Simulation summary

We ran r2SCAN on SrCuZnGaS<sub>4</sub> [No. 82] and found that its bulk elastic modulus is 56 GPa.
We ran r2SCAN on Fe<sub>8</sub>B<sub>2</sub>Sb [No. 89] and found that its bulk elastic modulus is 150 GPa.
When aluminum oxide (Al<sub>2</sub>O<sub>3</sub>) [No. 166] is calculated with r2SCAN, the net magnetic moment μ is 0.00 μ_B/atom.
We ran r2SCAN on Y<sub>5</sub>Se<sub>6</sub>S<sub>2</sub> [No. 212] and found that its density is 4.29 g/cm³, its energy above the convex hull of competing phases is 107 meV/atom, its cohesive energy (E<sub>coh</sub>) is 5.27 eV/atom and its density of states at the Fermi level is 0.54 per eV per atom.
We ran r²SCAN0 on Sr<sub>16</sub>LaHf<sub>15</sub>O<sub>47</sub>F [No. 1] and found that its atomic volume is 13.8 Å^3/atom.
When Zr2TiO6 [P321] is calculated with r2SCAN, the bulk elastic modulus is 194 GPa.
We ran r2SCAN on Be<sub>2</sub>PCl [No. 122] and found that its atomic volume is 16.1 Å^3/atom.
We ran r2SCAN on a (111)-oriented surface of rhenium cobalt phosphide (ReCoP) [No. 62] and found that its E<sub>surf</sub> is 2.16 J m⁻².
We ran r2SCAN on CrGe2 [P6222] and found that its atomic volume is 15.4 Å^3/atom.
We ran r2SCAN on GdPaSn<sub>2</sub>V<sub>8</sub>O<sub>28</sub> [No. 2] and found that its bulk elastic modulus is 17 GPa.
When Co5Rh6Ge [P-3m1] is calculated with r2SCAN, the maximum local magnetic moment is 2.16 Bohr magnetons, the net magnetization is 0.95 T, the abs((N_↑ − N_↓)/(N_↑ + N_↓)) at E<sub>F</sub> is 32 % and the min(E<sub>non</sub>-FM) − E<sub>FM</sub> is 17 meV per magnetic atom.
In experiments on BaTa2O6 (hexagonal, P6/mmm), the density is 7.65 g/cm³ (experimental density). We ran r2SCAN on barium tantalum oxide (BaTa<sub>2</sub>O<sub>6</sub>) [No. 123] and found that its density is 7.77 g/cm³, its energy above the convex hull of competing phases is 56 meV/atom and its cohesive energy (E<sub>coh</sub>) is 7.12 eV/atom.
We ran r2SCAN on the (11-20) surface of BaSrTi2O6 [R3m] and found that its E<sub>surf</sub> is 1.17 J m⁻².
When indium selenide (InSe<sub>3</sub>) [No. 1] is calculated with r²SCAN+rVV10, the atomic volume is 29.0 Å^3/atom.
We ran r²SCAN+U on GeMoO<sub>4</sub> [No. 13] and found that its formation energy per atom is -1.94 eV/atom.
When TeSe<sub>2</sub> [No. 164] (scheme: MBD, parts: layers) is calculated with HSE06+MBD (on r²SCAN+rVV10's structures), the MBD-corrected HSE06 exfoliation energy E<sub>exf</sub> is 13.9 meV Å⁻².
We ran r2SCAN on the Mg-Ni-Ga compound MgNi<sub>3</sub>Ga<sub>2</sub> [No. 164] and found that its net magnetic moment μ is 0.00 μ_B/atom.
When LuNbO4 [C2/m] is calculated with r2SCAN, the weighted surface energy of the Wulff shape is 0.75 J m⁻², the surface area fraction of the dominant form on the equilibrium crystal shape is 44 %, the Wulff shape flatness is 1.11, the elongation of the Wulff shape is 1.29, the ECS sphericity is 0.84 and the formation energy ΔE<sub>f</sub> for a 5 nm crystallite is -3.236 eV/atom.
When a (110)-oriented surface of V<sub>4</sub>SiSb<sub>2</sub> [No. 140] (slab: large) is calculated with learned potential, on a structure that it relaxed and DFT didn't, the machine-learning force field (MLFF) adsorption energy ΔE<sub>ads</sub> of O at a geometry relaxed only with the MLFF is -1.53 eV.
Measurements on CdGeP2 (I-42d) find a band gap of 1.8 eV (0 K). When chalcopyrite CdGeP2 [I-42d] is calculated with G0W0 with spin-orbit coupling, the calculated band-gap energy is 1.64 eV.
When dysprosium yttrium oxide (Dy<sub>11</sub>Y<sub>5</sub>O<sub>24</sub>) [No. 1] is calculated with r2SCAN, the bulk elastic modulus is 154 GPa.
We ran r2SCAN on lutetium telluride (Lu<sub>4</sub>Te<sub>5</sub>) [No. 2] and found that its elongation of the Wulff shape is 1.04, its Wulff shape flatness is 1.02, its surface area fraction of the dominant form on the equilibrium crystal shape is 34 %, its weighted surface energy of the Wulff shape is 0.42 J m⁻², its formation energy ΔE<sub>f</sub> for a 5 nm crystallite is -1.351 eV/atom and its ECS sphericity is 0.82.
When Li<sub>3</sub>Ti<sub>3</sub>Mo<sub>4</sub>Si<sub>4</sub>N<sub>16</sub> [No. 156] is calculated with r2SCAN, the atomic volume is 10.0 Å^3/atom.
When copper magnesium molybdenum oxide (Cu<sub>4</sub>Mg<sub>3</sub>MoO<sub>8</sub>) [No. 166] is calculated with HSE06, the calculated band-gap energy is 1.13 eV.